{"compound": "Fe3Co4Ni5", "space_group": "Pmmm", "system": "Ga substituting for Ni (site 3 of 3), 10% Ga", "method": "DFT (PBE)", "unit-cell edge length a [Å]": 3.507, "b lattice parameter [Å]": 3.615, "lattice constant c [Å]": 10.62, "average of the 12 shortest interatomic distances from the doping site [Å]": 2.539, "atomic volume change ΔΩ/Ω0 [%]": 0.960}
{"compound": "(001)-oriented ordered Zr0.5Ti0.5O2 surface", "space_group": "P2/c", "system": "film thickness 7.7 Å", "method": "PET-OMat-S+D3(BJ) (machine-learned potential)", "E_surf [J m⁻²]": 1.23}
{"compound": "Ge2N8SiSn3", "space_group": "C2/m", "system": "neutral Si-on-Sn antisite defect (Si(Sn)) (6-fold site), vs. pure elements, 28 atoms/cell", "method": "AM05", "remark": "doubtful: it includes the strain energy of another functional's geometry", "E_f [eV]": -3.23}
{"compound": "NbSe4W", "space_group": "P-6m2", "system": "neutral Se vacancy (V(Se)) (next to 3 W), supercell of 24 atoms", "method": "rVV10", "avg. 1NN radial relaxation around the defect (+ outward, − inward) [Å]": -0.074, "maximum atomic displacement in the host lattice [Å]": 0.086}